[r2SCAN+D3(BJ)] SnNbHf2S8 (space group P2/m), uniaxial strain ε = +1% along [001]: distance from Nb to its farthest first-shell neighbor = 2.495 Å, average transverse strain = -0.184 %
[r2SCAN+D3(BJ)] WMoNb2S6Se2 (space group P1), -3% (001) biaxial strain: distance from Nb to its farthest first-shell neighbor = 2.599 Å, relative change in the (001) interplanar spacing = 0.892 %
[r2SCAN meta-GGA] Ti6NbAl5 (space group P2/m), at 8 GPa: distance from Nb to its farthest first-shell neighbor = 2.931 Å, relative change in volume ΔV/V_0 = -5.594 %
[r2SCAN meta-GGA] Mo2W3Nb3 (space group Cmm2), uniaxial strain ε = +3% along [100]: distance from Nb to its farthest first-shell neighbor = 3.307 Å, average transverse strain = -0.827 %
[r2SCAN meta-GGA] VTaNb3N5 (space group Cm), -1% (001) biaxial strain: distance from Nb to its farthest first-shell neighbor = 2.273 Å, relative change in the (001) interplanar spacing = 0.611 %
[HSE06 hybrid DFT] NbLaBa2O6 (space group C2/m), uniaxial strain ε = -3% along [010]: distance from Nb to its farthest first-shell neighbor = 2.004 Å, average transverse strain = 0.905 %
[r2SCAN+D3(BJ)] MoNb2Te6 (space group C2/m), -0.5% (100) biaxial strain: distance from Nb to its farthest first-shell neighbor = 3.229 Å, relative change in the (100) interplanar spacing = 0.342 %
[r2SCAN meta-GGA] Nb3MoAs6 (space group Cm), at 3 GPa: distance from Nb to its farthest first-shell neighbor = 2.681 Å, relative change in volume ΔV/V_0 = -2.974 %
[r2SCAN meta-GGA] CuIrRuNb (space group Pmmm), +2.4% (001) biaxial strain: distance from Nb to its farthest first-shell neighbor = 2.801 Å, relative change in the (001) interplanar spacing = -2.452 %
[r2SCAN meta-GGA] Nb3GaN (space group Cmcm), +0.8% biaxial strain in the (001) plane: distance from Nb to its farthest first-shell neighbor = 2.222 Å, relative change in the (001) interplanar spacing = -0.573 %
[DFT (PBEsol)] NbTi2Te4 (space group C2/m), +1.5% (001) biaxial strain: distance from Nb to its farthest first-shell neighbor = 3.196 Å, relative change in the (001) interplanar spacing = -0.783 %
[r2SCAN meta-GGA] Ru3NbO8 (space group C2/m), under 10 GPa pressure: distance from Nb to its farthest first-shell neighbor = 1.980 Å, relative change in volume ΔV/V_0 = -3.414 %
[r2SCAN+rVV10] NbHfSe2Te2 (space group C2/m), +1% (100) biaxial strain: distance from Nb to its farthest first-shell neighbor = 2.815 Å, relative change in the (100) interplanar spacing = -0.653 %
[r2SCAN meta-GGA] TiNb2N3 (space group Immm): distance from Nb to its farthest first-shell neighbor = 2.231 Å
[r2SCAN meta-GGA] ordered Nb3In0.25Al0.75 (space group Pmmm): distance from Nb to its farthest first-shell neighbor = 3.263 Å
[r2SCAN meta-GGA] Nb3Ta10 (space group P-1): distance from Nb to its farthest first-shell neighbor = 2.870 Å